Crystal & Symmetry & System & Method & Result \\
\hline
AlBN$_{2}$ & P$\bar{4}$m2 & +1.5% biaxial strain parallel to (110), zero out-of-plane strain & BLYP & energy relative to the unstrained structure 6.513 meV per atom; mean in-plane stress σ$_{∥}$ (positive = tensile) 8.233 GPa \\
orthorhombic tridymite (silicon dioxide) & C222$_{1}$ & biaxial ε$_{∥}$ = +0.5%, (001) plane & r2SCAN+rVV10 & energy relative to the unstrained structure 0.155 meV per atom; mean in-plane stress σ$_{∥}$ (positive = tensile) 0.346 GPa \\
Al$_{2}$PSb & P$\bar{4}$m2 & biaxial ε$_{∥}$ = -1%, (110) plane & r2SCAN & energy relative to the unstrained structure 1.733 meV per atom; mean in-plane stress σ$_{∥}$ (positive = tensile) -1.138 GPa \\
Ti2ZnGe3 & Amm2 & +2% biaxial strain in the (100) plane & PET-OMAD-S (machine-learned potential) & energy relative to the unstrained structure 6.511 meV per atom; mean in-plane stress σ$_{∥}$ (positive = tensile) 3.251 GPa \\
thortveitite-type YDS & - & +1.5% biaxial strain parallel to (100), zero out-of-plane strain & r2SCAN & energy relative to the unstrained structure 5.529 meV per atom; mean in-plane stress σ$_{∥}$ (positive = tensile) 4.425 GPa \\
Bi$_{3}$Al$_{2}$Ga$_{3}$Sb$_{2}$ & C2 & biaxial ε$_{∥}$ = +0.8%, (001) plane & r2SCAN & energy relative to the unstrained structure 0.986 meV per atom; mean in-plane stress σ$_{∥}$ (positive = tensile) 0.660 GPa \\
SbNbO$_{4}$ & Cmc2$_{1}$ & biaxial ε$_{∥}$ = -0.8%, (001) plane & SG4 & energy relative to the unstrained structure 1.335 meV per atom; mean in-plane stress σ$_{∥}$ (positive = tensile) -1.784 GPa \\
BN & F-43m & +1.2% uniaxial strain along [001] & r2SCAN & energy relative to the unstrained structure 1.881 meV per atom; uniaxial stress (tension positive) 9.091 GPa \\
Hg$_{2}$Mg$_{2}$Se$_{3}$Te & P3m1 & biaxial ε$_{∥}$ = +1%, (0001) plane & PBEsol & energy relative to the unstrained structure 1.347 meV per atom; mean in-plane stress σ$_{∥}$ (positive = tensile) 0.737 GPa \\
PdBaO$_{3}$ & P6$_{3}$mc & -2.4% [11$\bar{2}$0] uniaxial strain & PBEsol & energy relative to the unstrained structure 2.908 meV per atom; uniaxial stress (tension positive) -2.685 GPa \\
hexagonal-diamond Ge & P63/mmc & +1% uniaxial strain along [1-100] & GFN1-xTB (tight binding) & energy relative to the unstrained structure 0.683 meV per atom; uniaxial stress (tension positive) 0.916 GPa \\
Ca$_{4}$N$_{2}$ClI & R$\bar{3}$m & biaxial ε$_{∥}$ = +1.2%, (11$\bar{2}$0) plane & r2SCAN & energy relative to the unstrained structure 2.346 meV per atom; mean in-plane stress σ$_{∥}$ (positive = tensile) 1.467 GPa \\
YAlO3 & R-3c & +1.2% biaxial strain in the (0001) plane & PBEsol & energy relative to the unstrained structure 4.158 meV per atom; mean in-plane stress σ$_{∥}$ (positive = tensile) 5.760 GPa \\
Ag$_{2}$MgSiSe$_{4}$ & I$\bar{4}$2m & uniaxial strain ∥ [001]: +3%, transverse dimensions constant & TM & energy relative to the unstrained structure 4.566 meV per atom; uniaxial stress (tension positive) 2.001 GPa \\
Sr2CdAsSb & Cmc21 & +1.5% biaxial strain in the (010) plane, other dimensions held & PET-OMat-S (machine-learned potential) & energy relative to the unstrained structure 3.860 meV per atom; mean in-plane stress σ$_{∥}$ (positive = tensile) 1.229 GPa \\
SrLi2GeS2Se2 & C2 & +1% biaxial strain in the (001) plane & MS0 & energy relative to the unstrained structure 1.060 meV per atom; mean in-plane stress σ$_{∥}$ (positive = tensile) 0.838 GPa \\
3R-CuYO$_{2}$ & - & -2% [11$\bar{2}$0] uniaxial strain & PET-MAD-S 1.6+D3(BJ) (machine-learned potential) & energy relative to the unstrained structure 2.935 meV per atom; uniaxial stress (tension positive) -3.108 GPa \\
Pb$_{4}$SeTe$_{3}$ & P4/mmm & +3% biaxial strain parallel to (110), zero out-of-plane strain & r2SCAN & energy relative to the unstrained structure 20.63 meV per atom; mean in-plane stress σ$_{∥}$ (positive = tensile) 2.996 GPa \\
AuIn3As2Te2 & P-4m2 & +4.5% shear strain between [110] and [001] & LC-ωPBE & energy relative to the unstrained structure 6.873 meV per atom; shearing stress 1.691 GPa \\
SrCaSc4O8 & F-43m & +2.25% biaxial strain in the (110) plane, other dimensions held & rigid-ion Morse (force field) & energy relative to the unstrained structure 12.80 meV per atom; mean in-plane stress σ$_{∥}$ (positive = tensile) 6.206 GPa \\
In$_{2}$Sc$_{2}$YN$_{5}$ & Cm & biaxial ε$_{∥}$ = +1.5%, (001) plane & MACE-MPA-0 (machine-learned potential) & energy relative to the unstrained structure 5.695 meV per atom; mean in-plane stress σ$_{∥}$ (positive = tensile) 4.617 GPa \\
CuMgKS$_{2}$ & P2/c & sheared by +1.5% between the [001] and [010] axes & PBEsol & energy relative to the unstrained structure 0.259 meV per atom; shearing stress 0.241 GPa \\
Ga$_{5}$PAsSb$_{3}$ & R3m & +1.6% biaxial strain parallel to (10$\bar{1}$0), zero out-of-plane strain & PBEsol & energy relative to the unstrained structure 5.528 meV per atom; mean in-plane stress σ$_{∥}$ (positive = tensile) 2.094 GPa \\
Li$_{3}$H$_{3}$I$_{2}$ClBr$_{3}$ & Cm & biaxial ε$_{∥}$ = +1%, (001) plane & r2SCAN & energy relative to the unstrained structure 0.448 meV per atom; mean in-plane stress σ$_{∥}$ (positive = tensile) 0.274 GPa \\
WMoNaK$_{3}$O$_{8}$ & P3m1 & +1% [11$\bar{2}$0] uniaxial strain & r2SCAN+D3(BJ)-ATM & energy relative to the unstrained structure 0.239 meV per atom; uniaxial stress (tension positive) 0.464 GPa \\
chalcopyrite CuBSe2 & I-42d & +1% biaxial strain in the (001) plane & r2SCAN+D3(BJ) & energy relative to the unstrained structure 1.445 meV per atom; mean in-plane stress σ$_{∥}$ (positive = tensile) 1.367 GPa \\
calcium difluoride & Fm$\bar{3}$m & biaxial ε$_{∥}$ = +2%, (110) plane & N12 & energy relative to the unstrained structure 3.643 meV per atom; mean in-plane stress σ$_{∥}$ (positive = tensile) 2.738 GPa \\
zinc(II) selenide & P3m1 & biaxial ε$_{∥}$ = +3%, (0001) plane & PBEsol & energy relative to the unstrained structure 15.57 meV per atom; mean in-plane stress σ$_{∥}$ (positive = tensile) 3.567 GPa \\
GaInS$_{2}$ & R3m & biaxial ε$_{∥}$ = -3%, (0001) plane & r2SCAN+D3(BJ) & energy relative to the unstrained structure 18.02 meV per atom; mean in-plane stress σ$_{∥}$ (positive = tensile) -4.149 GPa \\
In$_{3}$BN$_{3}$P & P3m1 & biaxial ε$_{∥}$ = -2%, (11$\bar{2}$0) plane & PBEsol & energy relative to the unstrained structure 10.15 meV per atom; mean in-plane stress σ$_{∥}$ (positive = tensile) -5.598 GPa \\
B8 magnesium telluride & - & +3% biaxial strain parallel to (11$\bar{2}$0), zero out-of-plane strain & AM05 & energy relative to the unstrained structure 15.40 meV per atom; mean in-plane stress σ$_{∥}$ (positive = tensile) 2.984 GPa \\
sodium zinc arsenate & I$\bar{4}$ & -1% [100] uniaxial strain & PBEsol & energy relative to the unstrained structure 0.161 meV per atom; uniaxial stress (tension positive) -0.357 GPa \\